bare NiAl(110), reaction Ru(dmbd)(CO)3 → Ru(dmbd)(CO)2* + CO* (Ru(dmbd)(CO)3 = tricarbonyl(2,3-dimethylbutadiene)ruthenium), 0.92 nm² cell by optB88-vdW//r2SCAN+rVV10 (remark: r2SCAN+rVV10 missed its lab check on barriers; a higher saddle may lie on the way; the adsorbed molecule has a nearly broken bond) -> activation energy E_a referenced to the adsorbed state 0.01 eV
clean TiN (100) facet, reaction TiI4 → TiI3* + I* at a full inhibitor layer of butanethiol (bound by BuSH → C4H9S* + ½ H2; 5.6 per nm²), less one molecule per cell,, 1.78 nm² surface unit cell by r2SCAN+rVV10 (remark: the inhibitors move aside, over an unknown barrier; the reference layer relaxed to a lower form) -> net Bader charge of the reacting I atom at the TS -0.62 e
β-phase Si3N4 (0001) facet with areal densities [Cl] = 6.0 nm⁻² and [NH] = 6.0 nm⁻², reaction N-H* + RuCp2 → N-Ru(C5H5)* + CpH (RuCp2 = bis(cyclopentadienyl)ruthenium), in-plane cell area 1.50 nm², pressure of the gas 10 Pa by transition-state theory on rev-vdW-DF2//r2SCAN+rVV10 (remark: this method missed its lab check on sticking probabilities; a higher saddle may lie on the way) -> Arrhenius activation energy of the reaction from the adsorbed state at 250 °C 4.56 eV, base-10 logarithm of the unimolecular rate constant from the adsorbed state in s⁻¹ at 250 °C -31.3, log10 of the reactive uptake coefficient at 250 °C -44.8
bare Ru(0001), bis(acetylacetonato)dioxomolybdenum adsorbed, 1.57 nm² cell, gas at 10 Pa by transition-state theory on optB88-vdW//r2SCAN+rVV10 (remark: not checked against measurements; a bond of the adsorbed molecule is much longer than in the gas) -> log10 θ_mol,eq (fractional, non-reactive) at 250 °C 0.0